Na2TlRhO4 (P2/m) was studied in r2SCAN shifted to the HSE06 gap, where its refractive index extrapolated to infinite wavelength equals 2.32, its electronic dielectric constant equals 5.38, its refractive index at 589 nm equals 2.50, its birefringence Δn at long wavelengths equals 0.409, its birefringence value (Δn) at λ = 589 nm equals 0.583 and its threshold energy for direct absorption of 1 per micrometer equals 2.73 eV. Ti2MnPtC (P4/mmm) was studied in r²SCAN, where its mean imaginary dielectric constant ε₂ due to interband transitions at wavelengths of 800 to 2500 nm equals 33.